DFT results

r²SCAN+SOC predicts that PtAg(10-11) in R-3m (slab thickness = 9.6 Å) has a density of states within about 0.2 eV of the Fermi level of 0.674 states/eV per atom.